{"formula": "Na2Ce3Br8", "sg": "P1, No. 1", "xc": "r2SCAN+U", "effective density of states in the valence band at room temperature [cm^-3]": 3e+20, "separation of the two highest valence bands in the VBM spin channel [eV]": 0.10}